Q: What does r2SCAN give for Sn4PdCo [R-3m]?
A: The C11 is 142 GPa, the C12 is 74.6 GPa, the C13 is 74.9 GPa, the C33 is 137 GPa, the C44 is 40.6 GPa and the C14 is 1.4 GPa.

Task: estimate the r2SCAN result for MnAcBaS4 [Cmcm].
Answer: 5p orbital population per Ba atom (occupied states) 6.0, Ba 5p-band center vs. E_F (occupied states) -12.52 eV, 3d orbital population per Mn atom (occupied states) 5.3, Mn 3d-band center vs. E_F (occupied states) -3.60 eV, 6d orbital population per Ac atom (occupied states) 1.7 and 5f orbital population per Ac atom (occupied states) 0.4

Task: estimate the r2SCAN+rVV10 result for C7H16N2O9 [P21212].
Answer: electric field gradient V_zz at N 2.43 ×10²¹ V/m², (V_xx − V_yy)/V_zz at the N site 0.24, magnitude of the N quadrupole coupling constant 1.20 MHz and maximum nitrogen nuclear quadrupole resonance (NQR) frequency 0.973 MHz

Task: estimate the r2SCAN result for Sc5Sb4As [I4/mmm].
Answer: interband ε_2 at 3 eV 14 and interband ε_2 at 5 eV 7.3

Q: What does r2SCAN give for Co2TmB2C [I4/mmm] (remark: 4f moments left out)?
A: The d(log moment)/d(log volume) is 4.39 and the incompressibility K is 191 GPa.

Task: estimate the r2SCAN result for Zr2TaAg [Pmmm].
Answer: Drude plasma energy ħΩ_p 4.35 eV, RMS Fermi velocity 4.27 ×10⁵ m/s, ρλ 12.1 ×10⁻¹⁶ Ω m², min. plasma freq. 3.63 eV, maximum plasma energy ħω_p 5.12 eV and resistivity × MFP along the best axis 8.79 ×10⁻¹⁶ Ω m²

Q: What does r2SCAN+rVV10 give for PbK6I8 [Fm-3m]?
A: The V/N is 45.1 Å³/atom.

Q: What does r2SCAN+rVV10 give for Sn3MgCl8 [C222]?
A: The computed minimum vertical gap between the valence and conduction bands is 1.99 eV and the computed band gap in the presence of spin-orbit coupling is 1.84 eV.

Q: What does r2SCAN+rVV10 give for HgLi2I4 [I-42m]?
A: The effective mass of electrons is 0.52 m₀.

Task: estimate the r2SCAN result for SnMn3 [Pm-3n].
Answer: interband ε_2 at 3 eV 11 and interband ε_2 at 5 eV 9.3

Task: estimate the r2SCAN+rVV10 result for ICl3 [P-1].
Answer: average I Bader charge 1.17 e and average Cl Bader charge -0.39 e

Q: What does r2SCAN give for Cu2YCaSi2 [P-3m1] (remark: metallic, and in good metals electrons carry most of the heat)?
A: The Pugh's ratio B/G is 1.64, the longitudinal sound velocity v_L is 5.80 km/s, the transverse speed of sound is 3.36 km/s, the v_m is 3.73 km/s, the Debye characteristic temperature is 414 K and the minimum phonon thermal conductivity is 0.97 W/(m K).

Task: estimate the r2SCAN+rVV10 result for CoYbCsS3 [Cmcm].
Answer: Co 3d-band center vs. E_F (occupied states) -2.67 eV, 3p orbital population per S atom (occupied states) 4.8 and S 3p-band center vs. E_F (occupied states) -2.57 eV

Task: estimate the r2SCAN result for AgEuP [P63/mmc].
Answer: ρλ product along the least favorable axis 386 ×10⁻¹⁶ Ω m² and charge-current spin polarization P_j 100 %

Task: estimate the r2SCAN result for SnLa3 [I4/mmm].
Answer: density of states at the Fermi energy 1.06 per eV per atom

Task: estimate the r2SCAN result for Fr2NaAsO4 [P21/m].
Answer: V/N 20.2 Å³/atom